{"formula": "dissociation of adsorbed CH3CH2CH2 into CH3CH2CH* and H* on Al-terminated Al3Ta(110)", "xc": "r2SCAN+rVV10//rev-vdW-DF2", "remark": "not checked against measurements", "ΔE_rxn (species adsorbed separately) [eV]": 0.64}
{"formula": "bare InP(110) surface", "case": "surface In atom (bonded to 3 P, and to O of the adsorbate; 0.5 Å below the adsorbate-free surface's top heavy atom; one of 2 alike) beside the adsorbed product of the step MoO2Cl2 → MoO2Cl* + Cl*, coverage 0.68 per nm²", "xc": "PBEsol ΔSCF on r2SCAN+rVV10 geometries", "remark": "its lab check passed, but had no case like this; the product may have lower forms", "ΔBE(In 3d5/2) vs. the substrate peak [eV]": 0.04}
{"formula": "isolated neutral Sc–Y atom pair", "case": "lowest electronic state found, head-on collision, by centre-of-mass energy", "xc": "scalar-relativistic r2SCAN", "remark": "not checked against measurements", "turning-point distance for a collision energy of 1000 eV [Å]": 0.565, "turning-point distance for a collision energy of 3000 eV [Å]": 0.3879}
{"formula": "Mn_i in amorphous SiO2", "case": "mean over cells' lowest sites", "xc": "HSE06 on r2SCAN geometries", "remark": "not checked against measurements; a learned potential made the glass", "trap level Et − Ev (2+/+) [eV]": 3.98, "trap level Et − Ev (+/0) [eV]": 4.42}